Calculated properties

A neutral Ta vacancy (9-fold site) in Ta3Cu2 (space group I4/mmm) (25-atom cell, Cu-rich) was studied in SG4 (remark: doubtful: it includes the strain energy of another functional's geometry), where its ΔEf equals 3.04 eV.
Within r2SCAN+D3(BJ), a neutral Zn vacancy defect (Vac_Zn) (site 5 of 5) in Zn5Hg2S6Te (space group R3m, rhombohedral) (pure-element reservoirs, 42-atom supercell) (remark: doubtful: it includes the strain energy of another functional's geometry) is found to have a ΔEf of 2.03 eV.
A neutral Sn-on-S antisite defect (Sn_S) (site 8 of 8) in hafnium titanium tin sulfide (Hf2TiSnS8) (space group P3m1, trigonal) (pure-element reservoirs, 36-atom supercell) was studied in PET-OMat-S+D3(BJ) (machine-learned potential), where its ΔEf equals 3.27 eV.
A neutral H interstitial in Pd2P (space group P31m) (27-atom cell, P-rich) was studied in AM05 (remark: doubtful: it includes the strain energy of another functional's geometry), where its ΔEf equals 0.72 eV.
A neutral Sn-on-Rh antisite (site 3 of 3) in La2Rh4CuSn3 (space group P-4m2) (30-atom cell, from the pure elements) was studied in HSE06 (remark: doubtful: it includes the strain energy of another functional's geometry), where its ΔEf equals 0.81 eV.
A neutral Zn vacancy defect (Vac_Zn) (site 1 of 2) in magnesium cadmium zinc oxide (MgCdZn2O4) (space group I-4, tetragonal) (pure-element reservoirs, 32-atom supercell) was studied in r2SCAN+rVV10 (remark: doubtful: it includes the strain energy of another functional's geometry), where its ΔEf equals 6.20 eV.
A neutral Mg interstitial (Mg_i) in magnesium cadmium sulfide (Mg5Cd3S8) (space group P-4, tetragonal) (pure-element reservoirs, 32-atom supercell) was studied in PET-OMat-S (machine-learned potential), where its ΔEf equals 1.68 eV.
A neutral Ga vacancy defect (Vac_Ga) (site 1 of 2) in gallium aluminum antimonide (Ga4Al3Sb7) (space group R3, rhombohedral) (pure-element reservoirs, 28-atom supercell) was studied in PBEsol, where its ΔEf equals 2.30 eV.